DFT results

formula, space group, case, theory, atomic volume [Å^3/atom]
Mg₂Cd₂ZnS₅, P1, -, r2SCAN meta-GGA, 23.0
Fe₅Ga, P4/mmm, -, MS1, 11.8
Zr₃AlN, Cmcm, +2% [010] uniaxial strain, r2SCAN meta-GGA, 17.7
Ca₄Ti₃O₁₀, I4/mmm, -, r2SCAN meta-GGA, 11.9